Simulation summary

interstitial-type O defect near the boundary of non-crystalline HfO₂ on non-crystalline In₃GaZn₂O₈, interface 2, 0.5 Å into a-In₃GaZn₂O₈, bonds to 1 Hf + 1 O + 2 Zn (q = 0) and to 2 Hf + 1 Zn (q = -2) by TASK (remark: one site in one model; a metastable level in HSE06; the glass itself may hold the carrier; includes a wider rearrangement of the stack; the defect moves or rebonds away from this site; the same calculation in HSE06 missed its lab check) -> (0/-1) charge transition level above the VBM of amorphous In₃GaZn₂O₈ 1.07 eV, (-1/-2) charge transition level above the VBM of amorphous In₃GaZn₂O₈ 0.25 eV